Calculated properties

According to r2SCAN ΔSCF on r2SCAN+rVV10 geometries, an O atom (in a molecule with no bond to the surface; bonded to H and O; donating an H bond to O; one of 2 alike) of intact adsorbed H2O2 on (101)-oriented α-cristobalite SiO2 with surface concentrations of 2.4 × 10¹⁴ OSi(CH3)3/cm² and 2.4 × 10¹⁴ OH/cm² (surface concentration Γ = 0.61 nm⁻²) (remark: its lab check passed, but had no case like this; one of several forms of this termination; at best metastable, as a reacted form is lower) has an O 1s initial-state shift vs. the substrate line of 0.92 eV.